the gas-phase dissociative electron attachment e⁻ + LaI2(OH) → LaI2⁻ + OH by r²SCAN-D4//ωB97X-D3(BJ) (remark: not checked against measurements) → thermochemical threshold energy at 0 K 3.95 eV
gas-phase dissociative electron attachment e⁻ + TiCl3(OEt) → TiCl2(OEt)⁻ + Cl by ωB97M-V//ωB97X-D3(BJ) (remark: not checked against measurements) → thermochemical threshold energy at 0 K 2.42 eV
gas-phase ion-pair formation e⁻ + NbCl4(SMe) → NbCl3(SMe)⁺ + Cl⁻ + e⁻ by PBE0-D3(BJ)//ωB97X-D3(BJ) (remark: not checked against measurements) → thermochemical threshold energy at 0 K 6.88 eV
the gas-phase dissociative ionization e⁻ + NiOF → NiF⁺ + O + 2 e⁻ by B2GP-PLYP-D3(BJ)//ωB97X-D3(BJ) (remark: not checked against measurements) → thermochemical threshold energy at 0 K 13.54 eV
the gas-phase ion-pair formation e⁻ + Si(NH2) → Si⁺ + NH2⁻ + e⁻ by r²SCAN-D4//ωB97X-D3(BJ) (remark: not checked against measurements) → thermochemical threshold energy at 0 K 12.06 eV
gas-phase dissociative ionization e⁻ + MoO2(NEt2) → MoO(NEt2) + O⁺ + 2 e⁻ by r²SCAN-D4//ωB97X-D3(BJ) (remark: not checked against measurements) → thermochemical threshold energy at 0 K 20.48 eV
reaction MnH(CO)(g) + e⁻ → Mn(CO)⁺(g) + H⁻(g) + e⁻ by ωB97M-V//ωB97X-D3(BJ) (remark: not checked against measurements) → thermochemical threshold energy at 0 K 8.50 eV
reaction HfOI(g) + e⁻ → HfO⁺(g) + I⁻(g) + e⁻ by ωB97M-V//ωB97X-D3(BJ) (remark: not checked against measurements) → thermochemical threshold energy at 0 K 7.66 eV
reaction CFCl2Br(g) + e⁻ → CFCl2⁺(g) + Br⁻(g) + e⁻ by ωB97M-V//ωB97X-D3(BJ) (remark: not checked against measurements) → thermochemical threshold energy at 0 K 7.35 eV
electron-induced loss of a singly charged hydrogen cation from gas-phase PbH4 leaving neutral PbH3 and 2 free electrons by ωB97M-V//ωB97X-D3(BJ) (remark: not checked against measurements) → thermochemical threshold energy at 0 K 16.31 eV
gas-phase dissociative electron attachment e⁻ + ZrCp(NH2)3 → Zr(NH2)3 + Cp⁻ by r²SCAN-D4//ωB97X-D3(BJ) (remark: not checked against measurements) → thermochemical threshold energy at 0 K 2.19 eV
gas-phase dissociative ionization e⁻ + SiI(OMe)2 → Si(OMe)2 + I⁺ + 2 e⁻ by B2GP-PLYP-D3(BJ)//ωB97X-D3(BJ) (remark: not checked against measurements) → thermochemical threshold energy at 0 K 11.62 eV